First-principles data

## Al (Fm-3m), randomly placed interstitial N atoms, 2.9 per 100 lattice sites
LDA on PBEsol geometries results
density of states at the Fermi level: 0.39 states/(eV atom)

## wurtzite-type GaN with strontium substituted on 8.33% and germanium on 8.33% of the cation sites, stress-free, one quasi-random Ga40Sr4Ge4N48 cell
LDA results
remark: not checked against measurements; the atoms moved further after the cell was relaxed, which leaves some stress
static permittivity perpendicular to c (at fixed strain): 10.72
static permittivity along c (at fixed strain): 13.49

## clean (001) surface of C54-type TiSi$_2$, dicarbonyl(cyclopentadienyl)(ethyl)ruthenium adsorbed, 1.57 nm² cell
r²SCAN+rVV10 results
remark: includes a rearrangement of the surface; the adsorbed molecule has a nearly broken bond; the slab has a lower form
change in the cell's dipole moment on adsorption (positive if its positive end points outward): 0.26 e Å
change in work function on adsorption: -0.31 eV
zero-point correction to the adsorption energy: -0.03 eV
harmonic entropy of adsorption (250 °C, 1 bar): -276 J/(mol K)

## indium nitride (InN) (#186), (10$\bar{1}$0) inversion domain boundary with the IDB* structure, under 3% tensile strain along the plane's normal, counting the work against that constant stress
r2SCAN results
remark: not checked against measurements
fault energy: 169 mJ/m²

## the gas-phase reaction Al(EtCp) → Al(CH3) + cyclo[C(CH2)CHCHCHCH]
ωB97M(2)//PBE0-D3(BJ) results
remark: not checked against measurements
reaction enthalpy at 298 K: 261.3 kJ/mol

## Ag impurity at the (10$\bar{1}$1) symmetric tilt boundary with [1$\bar{2}$10] tilt axis in hexagonal close-packed Ru, one solute atom per 0.66 nm²
r2SCAN results
remark: only its sign was checked against measurements
Rice-Wang change in the work of separation per solute atom (negative if embrittling) (solute left where the cleavage finds it): -1.41 eV
change in the work of separation per area (solute left where the cleavage finds it): -0.34 J/m²

## reaction MoOCl4(g) + 6 Si2Cl6(g) + H2(g) → MoSi2(s) + 10 SiCl4(g) + H2O(g)
r²SCAN+rVV10//rev-vdW-DF2 results
remark: this method missed its lab check, putting depositions too far uphill
electronic reaction energy: -4.88 eV
reaction free energy with each gas at 1 bar (200 °C): -6.28 eV
reaction free energy with each gas at 1 bar (300 °C): -6.56 eV
reaction free energy with each gas at 1 bar (400 °C): -6.83 eV

## underdense amorphous InGaZnO$_4$ of density 5.53 g/cm³, O atom (bonded to 1 In, 1 Ga and 1 Zn; 3.36 Å from the defect) at an O vacancy (charge +2; the missing O was bonded to 3 In; nearest metals In at 2.3 Å, In at 2.4 Å, In at 3.0 Å, Ga at 3.5 Å and In at 3.6 Å)
r2SCAN results
remark: such values missed their lab check; a learned potential made the glass; includes a lasting rearrangement of the glass
quadrupole coupling C_Q of ¹⁷O: 5.47 MHz
field-gradient asymmetry η: 0.30